Calculated properties

r2SCAN gives YSc₂Ga₄ (space group #71) an optical absorption per unit volume of a small spherical particle in water between 400 and 700 nm of 19 μm²/μm³ and an optical absorption per unit volume of a small spherical particle in water between 700 and 1350 nm of 5.6 μm²/μm³.